Calculated properties

Task: estimate the DFT-PBEsol result for layered hexagonal (held flat) AlN with Mg on 8.33% of the cation sites and Hf on 8.33% of the cation sites (clamped to the wurtzite phase's (0001) plane at -1% biaxial strain, one quasi-random Al40Mg4Hf4N48 cell) (remark: the same calculation in HSE06 missed its lab check).
Answer: computed energy band gap (counting any defect levels) 1.89 eV

Q: What does DFT-HSE06 give for polar Pca2₁ HfO2 with cation-site fractions of 3.12% Mg and 3.12% W (relaxed lattice parameters and positions (zero stress), one Hf30MgWO64 SQS, no configurational averaging) (remark: not checked against measurements)?
A: The computed energy band gap (counting any defect levels) is 3.97 eV.